bond scission of adsorbed BF2 that gives BF* and F* on rhodium (100)
functional: RPBE//rev-vdW-DF2
remark: not checked against measurements
reaction energy (each species adsorbed separately): 0.20 eV